[r2SCAN + T-matrix and Boltzmann transport] zinc telluride, Sn incorporated on the Te sublattice (Sn_Te), charge -2, no free-carrier scattering, 1e20 defects/cm³ (remark: this method missed its lab check on dopants that give free carriers; the defect's scattering is probably a little low; the change in the bonds probably reaches beyond the atoms calculated): ⟨τ_ph-def⁻¹⟩ at 0.5 THz (IFC perturbation only) = 0.073 ns⁻¹, ⟨τ_ph-def⁻¹⟩ at 1 THz (IFC perturbation only) = 2.9 ns⁻¹, ⟨τ_ph-def⁻¹⟩ at 1.5 THz (IFC perturbation only) = 75 ns⁻¹, ⟨τ_ph-def⁻¹⟩ at 2 THz (IFC perturbation only) = 51 ns⁻¹